Relaxed structures from a DFT study of these cases:
- H2 adsorbed on Si(100)-(2×1), with one H on each dimer atom, carrying the product of RuO4 → RuO3* + O* (with further changes of bonds, opening one of the surface's Si-Si bonds, with one of its O inserted into a bond of the surface)
- the reaction RuO(μ-O)2* + H2 → RuH(OH)(μ-O)2* on Si(100)-(2×1), with one H on each dimer atom, carrying the product of RuO4 → RuO3* + O* (with further changes of bonds, opening one of the surface's Si-Si bonds, with one of its O inserted into a bond of the surface)

They can include metastable forms and reference structures, such as a clean host or a free molecule. Learned potentials proposed many of the starting structures, and made any amorphous part.

A slab (H26O4RuSi56, net moment 2 μB), relaxed in r2SCAN+rVV10 with the first 32 atoms held:
87
Lattice="10.8715 0 0 0 10.8715 0 0 0 27.5" pbc="T T F"
H 0.806 0.806 6.006
H 6.239 0.804 6
H 1.912 1.912 6.006
H 7.35 1.914 6
H 3.524 3.524 6.006
H 8.957 3.522 6
H 4.63 4.63 6.006
H 10.068 4.632 6
H 0.804 6.239 6
H 6.242 6.242 6.006
H 7.348 7.348 6.006
H 1.914 7.35 6
H 3.522 8.957 6
H 8.959 8.959 6.006
H 4.632 10.068 6
H 10.066 10.066 6.006
Si 0 0 6.928
Si 5.436 0 6.928
Si 2.718 2.718 6.928
Si 8.154 2.718 6.928
Si 0 5.436 6.928
Si 5.436 5.436 6.928
Si 2.718 8.154 6.928
Si 8.154 8.154 6.928
Si 4.077 1.359 8.287
Si 9.513 1.359 8.287
Si 1.359 4.077 8.287
Si 6.795 4.077 8.287
Si 4.077 6.795 8.287
Si 9.513 6.795 8.287
Si 1.359 9.513 8.287
Si 6.795 9.513 8.287
Si 8.127 0.021 9.643
Si 10.861 2.724 9.628
Si 2.712 5.449 9.618
Si 8.197 5.413 9.644
Si 0.027 8.111 9.649
Si 5.438 2.704 9.653
Si 5.42 8.174 9.654
Si 2.732 10.866 9.661
Si 1.401 1.435 10.947
Si 3.995 4.035 10.929
Si 6.814 6.785 10.927
Si 9.527 9.516 10.911
Si 6.778 1.357 11.078
Si 9.541 4.059 11.066
Si 1.399 6.769 11.067
Si 4.072 9.511 11.092
Si 10.865 0.058 12.181
Si 5.374 5.436 12.159
Si 8.127 8.214 12.265
Si 2.514 2.926 12.374
Si 5.392 0.028 12.501
Si 8.144 2.739 12.451
Si 0.126 5.333 12.453
Si 2.688 8.158 12.494
Si 9.539 6.811 13.489
Si 3.887 1.502 13.637
Si 6.537 4.037 13.609
Si 9.56 1.306 13.673
Si 4.159 6.727 13.68
Si 1.319 9.722 13.671
Si 6.86 9.475 13.768
Si 0.711 4.387 14.622
O 8.72 5.819 14.585
O 10.338 7.481 14.844
Si 2.213 0.586 14.935
Si 4.937 3.072 14.946
Si 5.858 7.708 14.941
Si 8.608 10.482 14.969
Si 0.377 2.117 15.08
Si 7.13 5.688 15.118
Si 10.564 9.114 15.209
Si 3.689 5.064 15.29
O 2.088 4.819 15.39
Ru 10.196 5.708 16.084
H 5.557 2.609 16.224
H 2.609 0.107 16.294
H 8.179 0.106 16.311
H 5.375 8.101 16.297
H 2.543 7.981 16.446
H 10.747 2.065 16.488
H 7.273 5.264 16.544
H 4.139 5.597 16.611
H 2.157 7.358 16.583
H 0.13 9.123 16.63
O 10.707 4.921 17.482

A slab (H26O4RuSi56, net moment 2 μB), relaxed in r2SCAN+rVV10 with the first 32 atoms held:
87
Lattice="10.8715 0 0 0 10.8715 0 0 0 27.5" pbc="T T F"
H 0.806 0.806 6.006
H 6.239 0.804 6
H 1.912 1.912 6.006
H 7.35 1.914 6
H 3.524 3.524 6.006
H 8.957 3.522 6
H 4.63 4.63 6.006
H 10.068 4.632 6
H 0.804 6.239 6
H 6.242 6.242 6.006
H 7.348 7.348 6.006
H 1.914 7.35 6
H 3.522 8.957 6
H 8.959 8.959 6.006
H 4.632 10.068 6
H 10.066 10.066 6.006
Si 0 0 6.928
Si 5.436 0 6.928
Si 2.718 2.718 6.928
Si 8.154 2.718 6.928
Si 0 5.436 6.928
Si 5.436 5.436 6.928
Si 2.718 8.154 6.928
Si 8.154 8.154 6.928
Si 4.077 1.359 8.287
Si 9.513 1.359 8.287
Si 1.359 4.077 8.287
Si 6.795 4.077 8.287
Si 4.077 6.795 8.287
Si 9.513 6.795 8.287
Si 1.359 9.513 8.287
Si 6.795 9.513 8.287
Si 10.867 2.717 9.612
Si 8.168 5.414 9.625
Si 2.702 5.458 9.639
Si 0.024 8.12 9.638
Si 5.414 8.184 9.645
Si 2.737 0 9.671
Si 8.138 0.019 9.657
Si 5.446 2.699 9.664
Si 4.054 4.084 10.946
Si 6.799 6.794 10.911
Si 9.538 9.505 10.929
Si 1.391 1.435 10.96
Si 9.472 3.997 10.989
Si 6.791 1.35 11.101
Si 1.342 6.767 11.068
Si 4.083 9.515 11.099
Si 0.024 0.036 12.205
Si 5.437 5.447 12.225
Si 10.838 5.289 12.346
Si 8.119 8.18 12.251
Si 2.67 2.848 12.372
Si 5.443 0.011 12.531
Si 8.169 2.703 12.495
Si 2.692 8.152 12.468
Si 9.51 6.791 13.505
Si 9.572 1.217 13.718
Si 4.058 1.547 13.728
Si 6.724 4.164 13.703
Si 4.156 6.751 13.686
Si 1.484 9.807 13.651
Si 6.878 9.419 13.786
Si 1.104 3.939 13.935
O 10.774 7.529 14.302
Si 2.358 0.597 14.963
Si 0.449 2.007 15.047
Si 5.024 3.243 14.996
O 8.84 6.299 14.98
Si 5.835 7.699 14.99
Si 8.701 10.315 14.965
Si 10.739 9.018 15.091
O 1.977 4.746 15.17
Si 3.591 5.143 15.296
Si 7.274 5.802 15.278
Ru 10.854 5.559 15.491
H 2.722 0.068 16.311
H 5.52 2.778 16.324
H 5.31 8.168 16.306
H 8.339 10.736 16.349
H 7.993 2.509 16.411
H 0.071 2.225 16.463
H 8.567 2.973 16.528
H 0.212 8.764 16.519
O 10.356 4.497 16.747
H 7.235 5.303 16.674
H 3.772 5.686 16.67

A slab (H24O4RuSi56, net moment 2 μB), relaxed in r2SCAN+rVV10 with the first 32 atoms held:
85
Lattice="10.8715 0 0 0 10.8715 0 0 0 27.5" pbc="T T F"
H 0.806 0.806 6.006
H 6.239 0.804 6
H 1.912 1.912 6.006
H 7.35 1.914 6
H 3.524 3.524 6.006
H 8.957 3.522 6
H 4.63 4.63 6.006
H 10.068 4.632 6
H 0.804 6.239 6
H 6.242 6.242 6.006
H 7.348 7.348 6.006
H 1.914 7.35 6
H 3.522 8.957 6
H 8.959 8.959 6.006
H 4.632 10.068 6
H 10.066 10.066 6.006
Si 0 0 6.928
Si 5.436 0 6.928
Si 2.718 2.718 6.928
Si 8.154 2.718 6.928
Si 0 5.436 6.928
Si 5.436 5.436 6.928
Si 2.718 8.154 6.928
Si 8.154 8.154 6.928
Si 4.077 1.359 8.287
Si 9.513 1.359 8.287
Si 1.359 4.077 8.287
Si 6.795 4.077 8.287
Si 4.077 6.795 8.287
Si 9.513 6.795 8.287
Si 1.359 9.513 8.287
Si 6.795 9.513 8.287
Si 10.867 2.718 9.612
Si 8.168 5.415 9.626
Si 2.702 5.458 9.638
Si 0.024 8.119 9.638
Si 5.414 8.185 9.645
Si 2.738 0 9.671
Si 8.137 0.019 9.656
Si 5.446 2.699 9.664
Si 4.053 4.083 10.945
Si 6.799 6.796 10.912
Si 9.537 9.505 10.927
Si 1.392 1.436 10.959
Si 9.474 4 10.99
Si 6.788 1.347 11.1
Si 1.342 6.766 11.067
Si 4.082 9.514 11.101
Si 0.025 0.035 12.2
Si 5.434 5.448 12.223
Si 8.12 8.182 12.253
Si 2.673 2.846 12.374
Si 10.841 5.29 12.351
Si 5.441 0.008 12.534
Si 8.168 2.703 12.488
Si 2.691 8.149 12.47
Si 9.514 6.794 13.507
Si 9.569 1.216 13.708
Si 4.058 1.544 13.732
Si 6.722 4.163 13.693
Si 4.153 6.744 13.691
Si 1.482 9.808 13.65
Si 6.875 9.414 13.79
Si 1.105 3.933 13.936
O 10.772 7.533 14.311
Si 2.352 0.598 14.965
Si 0.439 2.004 15.047
Si 5.034 3.237 14.997
O 8.837 6.298 14.975
Si 5.835 7.69 14.994
Si 8.696 10.322 14.964
Si 10.736 9.026 15.094
O 1.977 4.731 15.179
Si 3.59 5.133 15.302
Si 7.275 5.791 15.275
Ru 10.845 5.544 15.482
H 2.714 0.067 16.312
H 5.557 2.774 16.316
H 5.312 8.158 16.311
H 8.336 10.765 16.343
H 0.046 2.215 16.46
H 0.212 8.779 16.522
O 10.316 4.461 16.706
H 7.245 5.278 16.667
H 3.771 5.679 16.674
